Task: estimate the r2SCAN+rVV10 result for SrMg5Sb4 (P-3m1) (at 300 K).
Answer: lattice thermal conductivity along the a axis within a single 100 nm grain 1.2 W/mK, b-axis lattice thermal conductivity of a single 100 nm grain 1.2 W/mK and grain-interior phonon thermal conductivity parallel to c at 100 nm grain size 1.1 W/mK